First-principles data

[transition-state theory on optB88-vdW//r2SCAN+rVV10] amorphous HfO2 with 6.7 OH per nm², reaction O-[C3H9Si]* + InMe3 → O-InMe2* + [C3H9Si]Me (InMe3 = trimethylindium) at a full inhibitor layer of (dimethylamino)trimethylsilane (bound by SiMe3(NMe2) + H* → SiC3H9* + C2H7N; 2.5 per nm²), less one molecule per cell,, 1.19 nm² cell, gas at 10 Pa (remark: not checked against measurements; one patch of a glass that a learned potential made; with estimated vibrations): log10(net TOF / s⁻¹) at 150 °C, without competing reactions = -17.4, log10(net TOF / s⁻¹) at 250 °C, without competing reactions = -14.6, log10(net TOF / s⁻¹) at 350 °C, without competing reactions = -12.7
[optB88-vdW//r2SCAN+rVV10] bare TiN(100), reaction Ru(tmm)(CO)3 → Ru(tmm)(CO)2* + CO* (Ru(tmm)(CO)3 = tricarbonyl(trimethylenemethane)ruthenium) at a full inhibitor layer of 1,3-diisopropylimidazol-2-ylidene (bound by IiPr → C9H15N2* + ½ H2; 1.7 per nm²), 1.78 nm² cell (remark: not checked against measurements; from a constrained structure, not a true saddle): apparent barrier (transition state vs. separated reactants) = 0.06 eV, change in transition-state energy due to the inhibitor (inhibited − uninhibited, most favorable site on each) = 0.63 eV
[rev-vdW-DF2//r2SCAN+rVV10] clean (110) facet of W, reaction Ru(tmm)(CO)3 → Ru(tmm)(CO)3* (between the inhibitors; Ru(tmm)(CO)3 = tricarbonyl(trimethylenemethane)ruthenium) at a full inhibitor layer of butanal (bound by butanal → C4H7O* + ½ H2; 4.0 per nm²), less one molecule per cell,, surface cell area 1.48 nm² (remark: not checked against measurements; the inhibitors move aside, over an unknown barrier; the top may be a constrained point on the way into the layer; the top may be too high): apparent barrier (transition state vs. separated reactants) = 0.56 eV, ΔE‡ (from the adsorbed state) = 1.29 eV
[transition-state theory on r2SCAN+rVV10] clean (0001) facet of Ru, reaction [C7H7N]H* + Hf(NMe2)4 → [C7H7N]Hf(NMe2)3* + HNMe2 (Hf(NMe2)4 = tetrakis(dimethylamido)hafnium) at a full inhibitor layer of p-toluidine (bound by toluidine → C7H8N* + ½ H2; 1.9 per nm²), 1.57 nm² surface unit cell, gas-phase pressure of 10 Pa (remark: not checked against measurements; with estimated vibrations): log10(net TOF / s⁻¹) at 150 °C, without competing reactions = -6.0, log10(net TOF / s⁻¹) at 250 °C, without competing reactions = -6.1, log10(net TOF / s⁻¹) at 350 °C, without competing reactions = -6.2
[transition-state theory on rev-vdW-DF2//r2SCAN+rVV10] methylated amorphous SiO2 with 2.8 Si-CH3/nm² and 1.4 OH/nm² (model of SiOCH), H2 adsorbed on a full inhibitor layer of butyltrihydroxysilane (bound by Si(nBu)(OH)3 → SiC4H11O3* + H*; 2.8 per nm²), 1.45 nm² surface unit cell, gas-phase pressure of 10 Pa (remark: r2SCAN+rVV10 missed its lab check on layers' densities and losses; one patch of a glass that a learned potential made; the slab may have a lower form): log10 θeq of the intact molecule at 250 °C, neglecting reactions = -7.2
[transition-state theory on r2SCAN+rVV10] clean (111) facet of Cu, HfCl4 adsorbed on a full inhibitor layer of 1,3-diisopropylimidazol-2-ylidene (bound by IiPr → IiPr*; 1.3 per nm²), less one molecule per cell,, surface cell area 1.48 nm² (remark: not checked against measurements; with estimated vibrations): Arrhenius E_des for intact molecular desorption at 250 °C = 1.52 eV, log10 of the pre-exponential for desorption of the adsorbed molecule without reaction, in s⁻¹, at 250 °C = 16.8, log10[k_des,mol (s⁻¹)] at 150 °C = -1.2, log10[k_des,mol (s⁻¹)] at 250 °C = 2.2, log10[k_des,mol (s⁻¹)] at 350 °C = 4.6
[r2SCAN+rVV10] a-Al2O3 slab with 7.2 surface OH per nm², (cyclopentadienyl)indium adsorbed on a full inhibitor layer of aniline (bound by aniline + OH* → C6H6N* + H2O; 4.5 per nm²), less one molecule per cell,, surface cell area 1.11 nm² (remark: not checked against measurements; one patch of a glass that a learned potential made; the slab has a lower form): molecular ΔE_ads (negative for binding) = -0.45 eV